the gas-phase ion-pair formation e⁻ + HfI(NMe2)2 → HfI(NMe2)⁺ + NMe2⁻ + e⁻ was studied in PBE0-D3(BJ)//ωB97X-D3(BJ) (remark: not checked against measurements), where its thermodynamic threshold energy at 0 K equals 9.90 eV.
Within ωB97X-D3(BJ), gaseous Si(allyl)H3 (name: (allyl)silane) is found to have a shortest Si–C bond length (central atom to ligand) of 1.884 Å, a longest centre–ligand distance r_max(Si–C) of 3.724 Å, a distance from the silicon centre to a ligand hydrogen atom of 1.486 Å, a H–Si–H angle of 109 °, a smallest H-Si-allyl angle of 91 degrees and a largest H-Si-allyl angle of 136 degrees.
Within DFT-r2SCAN, hcp Ru(0001) (bottom) / NiSi(010) in the MnP structure (top) (layers listed bottom to top, 13:3 commensurate supercell, up to 2.8% strain, close-packed directions misaligned by 3° between successive crystals) (remark: this method missed its lab check; an idealized interface; a lower structure may exist) is found to have a W_adh, NiSi on Ru of 4.29 J/m2.
An O vacancy (charge +1; the missing O was bonded to 1 In and 2 Ga; nearest metals Ga at 2.1 Å, Ga at 2.5 Å, In at 2.6 Å, In at 3.3 Å and Ga at 3.3 Å) in amorphous indium gallium oxide with an atomic In:Ga ratio of 2:1 was studied in DFT-r2SCAN (remark: not checked against measurements; a learned potential made the glass; it may ionize in a larger cell; this form is never the stable one in HSE06), where its rms width of the whole ESR spectrum from In, Ga and H hyperfine coupling equals 103.5 mT, its root-mean-square width of the entire electron spin resonance spectrum arising from indium, gallium and hydrogen hyperfine interactions (neglecting the nucleus that broadens it most) equals 52.5 mT and its spin PR (fraction of the ~180-atom supercell) equals 0.040.
Within ωB97M(2)//PBE0-D3(BJ), the gas-phase reaction SiH2(C2H4) → SiH2 + C2H4 (remark: not checked against measurements) is found to have a ΔH_diss(298 K) of the bond of 192.5 kJ mol⁻¹.
An O atom (bonded to 1 Ga and 3 Zn; 3.99 Å from the defect) at interstitial H (charge -1; as a hydroxyl; nearest metals Ga at 2.4 Å, Zn at 2.6 Å, In at 2.7 Å, In at 2.7 Å and Zn at 3.0 Å) in a-InGaZnO (In:Ga:Zn = 1:3:6) was studied in LAK on r2SCAN geometries (remark: such values missed their lab check; a learned potential made the glass; metals trap two of the electrons, and in HSE06 such forms are almost never as stable as charge +1), where its C_Q(¹⁷O) equals -1.42 MHz.
Within HSE06 on r2SCAN geometries, a Ga atom (bonded to 4 O; 3.76 Å from the defect) at an O vacancy (charge 0; the missing O was bonded to 2 In and 2 Zn; nearest metals Zn at 1.7 Å, In at 1.7 Å, In at 2.3 Å, Zn at 3.0 Å and Ga at 3.5 Å) in a-InGaZnO (In:Ga:Zn = 1:1:2) (remark: such values missed their lab check; a learned potential made the glass; the structure isn't a minimum in HSE06) is found to have a ⁷¹Ga quadrupolar coupling constant C_Q of -12.1 MHz.
CH3C(CH2)N on Si-terminated CoSi2(111) was studied in rev-vdW-DF2, where its shortest interfacial C–Si bond, adsorbate C to surface Si equals 1.96 Å, its shortest interfacial N–Si bond, adsorbate N to surface Si equals 1.77 Å, its shortest interfacial N–Co bond, adsorbate N to surface Co equals 1.94 Å, its longest C–H bond in the adsorbed species equals 1.11 Å, its longest carbon-carbon bond length in the adsorbate equals 1.50 Å and its r(C–N) within the adsorbate equals 1.29 Å.
Within r2SCAN+rVV10, a shorted FeCAP made of (111)-oriented Pca21 Hf0.5Zr0.5O2 and Ru(0001) electrodes (6 cation planes thick, ordered alloy, hcp Ru strained to fit the film, abrupt single-domain model, polarization counted from cubic fluorite, polarized from bottom to top, with one added H atom just above cation plane 1 from the bottom (by its place in the cubic fluorite), one per 45 Å², neutral cell) (remark: not checked against measurements) is found to have a distance from the added H to the nearest Zr (after relaxation) of 2.30 Å, a distance from the added H to the nearest O (after relaxation) of 1.01 Å and a distance from the added H to the nearest Hf (after relaxation) of 2.63 Å.
The Cd_{Si} defect in diamond cubic silicon [Fd-3m] (charge +1, spin 3/2, about Td symmetry, nucleus: Cd with 4 Si at 2.58 Å, part of the defect and with the most spin) was studied in r2SCAN on HSE06 geometries (remark: the isotropic part lacks core polarization), where its isotropic hyperfine parameter a(¹¹¹Cd) equals 148 MHz and its anisotropic ¹¹¹Cd hyperfine coupling constant b (A∥ = a + 2b) equals 0.00 MHz.
An N atom (in C2H6N; bonded to 2 C, and to 2 Mo of the surface) of the adsorbed product of the step SiMe3(NMe2) → SiMe3* + NMe2* on adsorbate-free Mo (110) facet (coverage = 0.89/nm2) was studied in RPBE ΔSCF on r2SCAN+rVV10 geometries (remark: not checked against measurements; the product may have lower forms), where its N 1s core-electron binding energy shift (ΔCEBE) from N with 2 C and one Si as bonded neighbours in an isolated DMATMS molecule, adsorbate-free work function added equals -0.76 eV.
The S_{Rh} defect in Rh (rhodium) [Fm-3m] was studied in PBEsol + defect scattering theory, where its residual resistivity per atomic percent in the dilute limit equals 4.28 μΩ cm per at.%.
Within B2GP-PLYP-D3(BJ)//ωB97X-D3(BJ), the appearance of Cl⁺ from gaseous ICl2 under electron impact (co-products: ICl + 2 e⁻) (remark: not checked against measurements) is found to have a thermodynamic threshold energy at 0 K of 13.74 eV.
Within DFT-PBEsol, the band of the symmetric Al-O stretch of OH bonded to two Al (mixed with the skeletal bend at Al bonded to five O; one mode per cell) on amorphous Al2O3 with 7.2 OH per nm² (1.1 nm² cell) (remark: not checked against measurements; one small patch, and a learned potential made the glass; less sure, as it couples to atoms that were held) is found to have an integrated IR absorption intensity per cell, polarised along the surface normal of 12 km/mol.
Within DD-PBE0, a-In-Zn-O (In:Zn = 1:5) containing an H_i defect (averaged over sites) (remark: a learned potential made the glass; not checked against measurements; in r2SCAN it would probably ionise first at some sites; a larger cell would probably lower r2SCAN's barrier at some sites) is found to have a ΔE‡ of the lowest-barrier H hop among metals, defect charge -1 of 0.99 eV.
Sr3Al2Si2 [Immm] (relaxed using the r2SCAN functional, a the shortest axis and c the longest) was studied in DFT-PBEsol, where its ⟨vF⟩ equals 4.52 ×10⁵ m/s.
a short-circuited capacitor of tetragonal P4mm BaTiO3(001) with TiN(001) electrodes (17 cation planes thick, ending in TiO2, rock-salt TiN strained to fit the film, abrupt single-domain model, planes counted from the interface that the polarization points away from) was studied in r2SCAN+rVV10 (remark: not checked against measurements; the electrode is strained by up to 6.1%), where its LDOS at EF (cation plane 1) equals 0.30 per eV per cation, its LDOS at EF (cation plane 2) equals 0.0031 per eV per cation, its LDOS at EF (cation plane 3) equals 0.067 per eV per cation, its LDOS at EF (cation plane 4) equals 0.0010 per eV per cation, its LDOS at EF (cation plane 5) equals 0.079 per eV per cation and its LDOS at EF (cation plane 6) equals 0.0012 per eV per cation.
Within r2SCAN + Boltzmann transport with a constant relaxation time, Pd3TlH [Pm-3m] (at the r2SCAN equilibrium geometry) (remark: this method missed its lab check on Hall coefficients for a constant mean free path; the mean Hall coefficient's sign depends on the scattering that is assumed) is found to have an ordinary RH at 295 K (low-field limit, negative if electron-like) of -7.94 ×10⁻¹⁰ m³/C.
Interstitial H (charge -1; 5.0 Å into the amorphous Al2O3 from the interface at the N face (000-1) of GaN; nearest its centre are H at 0.0 Å, Al at 1.8 Å and Al at 2.0 Å) in a stack of Al2O3/GaN(0001) was studied in PBEsol on HSE06 geometries (remark: atoms' shifts narrowly missed their lab check; one small model of the interface; the glass has partly ordered), where its Al 2p ΔBE due to the defect (initial state, single atom, r = 1.8 Å from the defect centre) equals -0.59 eV, its Al 2p ΔBE due to the defect (initial state, single atom, r = 2.0 Å from the defect centre) equals -0.24 eV, its O 1s ΔBE due to the defect (initial state, single atom, r = 2.3 Å from the defect centre) equals -0.55 eV, its defect-induced chemical shift of the oxygen 1s binding energy (initial state, one atom, 3rd highest value among 3 environments at 2.4 Å from the defect centre) equals -0.67 eV, its initial-state ΔBE(O 1s) due to the defect (single atom, 2nd highest ΔBE of 3 site types 2.4 Å from defect center) equals -0.43 eV and its initial-state O 1s core-level shift (CLS) in binding energy due to the defect for a single atom at 2.4 Å from its centre (highest in value of 3 inequivalent sites there) equals -0.35 eV.
the reaction BH(OH2)(g) + e⁻ → BH(g) + H2O⁺(g) + 2e⁻ was studied in PBE0-D3(BJ)//ωB97X-D3(BJ) (remark: not checked against measurements; a structure keeps a stray imaginary mode; the neutral has a lower form), where its thermodynamic threshold energy at 0 K equals 12.88 eV.
F_O in amorphous In-Ga oxide (In:Ga = 1:1) (at an O site with original bond lengths of 1.88 and 1.93 Å (Ga–O) and 2.17 Å (In–O), EF at the CBM, relative to ½F2 and ½O2) was studied in DFT-r2SCAN (remark: a learned potential made the glass; not checked against measurements; one site in one model; includes a lasting rearrangement of the glass), where its formation energy of the defect in the +1 charge state equals -1.29 eV and its formation energy of the defect in the -1 charge state equals 1.32 eV.
electron-attachment-induced dissociation of gaseous BCl2(OSiH3) into Cl and isomerized BCl(OSiH3)⁻ was studied in B2GP-PLYP-D3(BJ)//ωB97X-D3(BJ) (remark: not checked against measurements), where its thermodynamic threshold energy at 0 K equals 2.55 eV.
Within r2SCAN+rVV10, antipolar orthorhombic (Pbca) Hf0.5Zr0.5O2 (clamped to the polar phase's (001) plane at +2% biaxial strain, in its own lowest orientation, one quasi-random Hf16Zr16O64 cell) (remark: not checked against measurements) is found to have a calculated electronic band gap of 4.44 eV.
Within DFT-r2SCAN, a-In-Zn-O (In:Zn = 1:2) containing an H_i defect (q = -1, H attached to an O that binds Zn at 1.90 Å and 2.05 Å, with the second-nearest O 1.55 Å from H) (remark: a learned potential made the glass; this method's wavenumbers just missed their lab check) is found to have an ω(O-H), harmonic stretch of 2843 cm-1, an interatomic distance of the O–H bond of 1.007 Å and a QTAIM charge of H of 0.61 e.